DFT results

Na2 O6 Sn1 Te1 (space group #146) (+2% uniaxial strain along [0001], other dimensions held) was studied in MGGAC, where its theoretical lowest direct band-gap energy E_dir equals 3.865 eV.